Calculated properties

## LuInGa<sub>2</sub>O<sub>6</sub> [P-3m1, #164]
r2SCAN results
remark: doubtful: it includes the strain energy of another functional's geometry
ΔH<sub>f</sub>: -2.55 eV per atom